Computed values

## free-standing HfO2 slab (parent phase: polar orthorhombic Pca21, orientation: (110), cation layers: 16), polar axis c, bare
r2SCAN+rVV10 results
remark: not checked against measurements
effective coordination number in cation layer 7 (counted from the surface, mean of both faces): 6.8
effective coordination number in cation layer 8 (counted from the surface, mean of both faces): 6.8

## free-standing Hf0.5Zr0.5O2 slab (parent phase: polar orthorhombic Pca21, orientation: (011), cation layers: 8), polar axis c, Hf and Zr in alternate planes, with 1 × (O replaced by N on the positive face and H⁺ added on the negative face) per 37 Å² cell
r2SCAN+rVV10 results
remark: not checked against measurements
effective coordination number in cation layer 7 (counted from the polarization's positive face): 6.8
effective coordination number in cation layer 8 (counted from the polarization's positive face): 5.3

## free-standing ZrO2 slab (parent phase: polar orthorhombic Pca21, orientation: (101), cation layers: 8), polar axis c, with 2 × (O replaced by 2 F) on each face per 37 Å² cell
r2SCAN+rVV10 results
remark: not checked against measurements; it may have no barrier to the lower form; only metastable
effective coordination number in cation layer 7 (counted from the polarization's positive face): 6.8
effective coordination number in cation layer 8 (counted from the polarization's positive face): 5.3

## free-standing α-Al2O3 in the corundum structure (R-3c, (0001) slab, thickness = 8 cation layers), indexed on a 4.8 × 4.8 × 13.0 Å cell, with 1 × (3 O replaced by 2 N) on each face per 20 Å² cell
r2SCAN+rVV10 results
remark: not checked against measurements; it may have no barrier to the lower form; only metastable
effective coordination number in cation layer 7 (counted from the face with the higher vacuum level): 4.6
effective coordination number in cation layer 8 (counted from the face with the higher vacuum level): 3.9